Calculated properties

At the DFT (PBEsol) level, intermetallic Ta2Hf2Ru (space group I4/mmm, #139) (remark: doubtful) shows a resistivity times mean free path, ρλ (along c) of 20.18 10⁻¹⁶ Ω m².